LiScI4 (space group C2/m), S_I (next to 1 Li and 2 Sc), 1 in 24 by r2SCAN+D3(BJ) → lattice constant a 15.48 Å, lattice constant b 4.065 Å, lattice constant c 7.249 Å, mean distance from the doped site to its 3 nearest neighbours 2.427 Å, change in volume per atom -1.524 %
orthorhombic MoO3, Ge_O (site 1 of 3), 4.17% Ge by HSE06 (remark: doubtful: the moment doesn't fit the electron count, so bands are partly filled on this k-mesh) → theoretical gap between filled and empty levels 0.000 eV, net spin moment of the cell 1.5 μB, largest spin moment on one atom 0.396 μB
WFeCo2 (space group P4/mmm), Mo substituting for W, 1 in 8 by MS-PBEl → density of states within about 0.4 eV of the Fermi level 0.649 states/eV per atom
BaPtZn3(010) surface (space group Cmc21), 18.0 Å film by r²SCAN (remark: doubtful: the cells may differ in a second way, such as a distortion that only some of them made, so their differences needn't come from the stated change) → distance between the film's outermost nuclei 17.12 Å
Ru3Ir(100) surface (space group Pmmn), 8.5 Å film by LDA (remark: doubtful: it includes the strain energy of another functional's geometry) → surface energy 3.20 J/m²
Nb4InC2P (space group P-6m2), As substituting for P, 1 in 4 by PBEsol → substitution energy 0.78 eV
Zn3Hg4STe6 (space group Cm) by PBEsol → volume 30.0 Å³ per atom
NaLi2AsO4 (space group Pmn21), Pt_Li, 12.5% Pt by r²SCAN → net spin moment of the cell 1 μB, largest spin moment on one atom 0.507 μB